1. Zr diffusion along the coincidence interface of Mo(110) with Ti-terminated TiN(111), matched at 14:13 surface cells, rotated by 0.8°, TiN strained by 0.2% and -2.7%: r²SCAN (remark: this method missed its lab check; an idealized interface) substitutional zirconium energy relative to the most stable zirconium state there 0.00 eV, energy of the Zr–vacancy pair on the Mo lattice sites above the Zr ground-state configuration there 2.40 eV